DFT results

formula & space group & method & result \\
\hline
Li3VO4 & Pmn2_1 & r2SCAN & energy above the ground-state hull 0.0 meV per atom; cohesive energy of the solid 5.15 eV atom⁻¹; crystallographic density D_x 2.69 g/cc \\
Cd3Te2Se & Cc & r2SCAN+rVV10 & energy above the ground-state hull 7 meV per atom; cohesive energy of the solid 2.53 eV atom⁻¹; crystallographic density D_x 5.74 g/cc; spin-orbit-corrected formation energy per atom -0.574 eV atom⁻¹ \\
Cs6Fe2O5 & C2/m & r2SCAN+U+rVV10 & energy above the ground-state hull 0.0 meV per atom; crystallographic density D_x 5.04 g/cc \\
InTeSe & P2_1/c & r2SCAN+rVV10 & energy above the ground-state hull 105 meV per atom; cohesive energy of the solid 3.01 eV atom⁻¹; crystallographic density D_x 5.80 g/cc; spin-orbit-corrected formation energy per atom -0.388 eV atom⁻¹ \\